DFT results

PET-MAD-S 1.6 (machine-learned potential) run on monoclinic InAl3SbAs3 in Pm finished: frequency of the lowest Γ-point optical mode (negative values denote imaginary frequencies) = 50.67 1/cm
hybrid DFT (HSE06) run on cubic VCu3 in Pm-3m, on the lattice of VIr3 finished: frequency of the lowest Γ-point optical mode (negative values denote imaginary frequencies) = 143.0 1/cm